[vdW-DF-cx] Co8Ge5Si3 (R3), Pd substituting for Co (site 4 of 4), 1 in 16: electronic density of states near the Fermi level (within about 0.4 eV) = 0.395 states/eV per atom
[SOGGA11] rhombohedral Y2PtAl6Ge4 (R-3m), neutral antisite platinum on the germanium sublattice (PtGe) (7-fold site), supercell of 52 atoms: electronic density of states near the Fermi level (within about 0.4 eV) = 0.249 states/eV per atom
[HSE] tetragonal ZnNi2Se4 (I4_1/amd): electronic density of states near the Fermi level (within about 0.4 eV) = 0.525 states/eV per atom
[HISS] tetragonal BaPd2SnSb (P4/nmm): electronic density of states near the Fermi level (within about 0.4 eV) = 0.407 states/eV per atom